First-principles data

According to r2SCAN meta-GGA, interstitial H (H_i) in Fe4 Hf3 Nb1 Sn4 [No. 215] (remark: in a cell of 12 atoms) has a binding energy of one added H atom of 0.02 eV and a volume that one added H atom takes up of 0.1 Å³. According to HSE06 hybrid DFT, Au1 K12 O48 Rb6 Tm5 V12 [No. 12] (remark: 4f levels left out) has a calculated band gap of 2.82 eV.